Computed values

anatase TiO₂(001) hydroxylated to 4.7 terminal OH groups/nm², surface Ti atom (bonded to 5 O, and to N of the adsorbate; 1.5 Å below the adsorbate-free surface's top heavy atom; one of 2 alike) beside intact adsorbed Hf(NMe2)4, surface coverage 0.78 nm⁻²
functional: r2SCAN ΔSCF on r2SCAN+rVV10 geometries
remark: its lab check passed, but had no case like this; the real surface's full reconstruction is left out; at best metastable, as a reacted form is lower; less sure, as electrons probably drifted into a level that the hole pulls down; less sure for a transition metal in a compound
Ti 2p3/2 core-level shift with respect to the substrate line: -0.43 eV
relaxation contribution to the Ti 2p3/2 chemical shift with respect to the substrate peak: -0.19 eV